{"compound": "amorphous Co60B28C6W6", "method": "DFT (r2SCAN)", "remark": "a learned potential made the glass", "specific heat capacity in the harmonic approximation at 100 K [J/(g K)]": 0.187, "specific heat capacity in the harmonic approximation at 150 K [J/(g K)]": 0.275, "specific heat capacity in the harmonic approximation at 200 K [J/(g K)]": 0.335, "specific heat capacity in the harmonic approximation at 250 K [J/(g K)]": 0.376, "specific heat capacity in the harmonic approximation at 300 K [J/(g K)]": 0.405, "specific heat capacity in the harmonic approximation at 400 K [J/(g K)]": 0.439}
{"compound": "amorphous Si86Zr14 oxynitride with 55% N", "method": "r2SCAN with HSE06's shift", "remark": "a learned potential made the glass", "calculated Tauc band gap [eV]": 3.940, "refractive index at 633 nm": 1.927}
{"compound": "melt-quenched amorphous Na2Si2O5", "system": "Sb_Si defect, mean over sites", "method": "hybrid DFT (HSE06)", "remark": "this method failed its lab check; a learned potential made the glass; HSE06 spreads holes too much in silica", "donor level (1+/0) above Ev [eV]": 2.54, "donor level (1+/0) below Ec [eV]": 2.68, "acceptor level (0/1−) above Ev [eV]": 2.26, "acceptor level (0/1−) below Ec [eV]": 2.95, "transition level (1+/1−) above Ev [eV]": 2.40, "transition level (1+/1−) below Ec [eV]": 2.81}
{"compound": "melt-quenched amorphous germanium-antimony-tellurium (16 at.% Ge, 48 at.% Sb and 36 at.% Te)", "method": "r2SCAN with HSE06's shift", "remark": "a learned potential made the glass", "refractive index at 1550 nm": 5.260}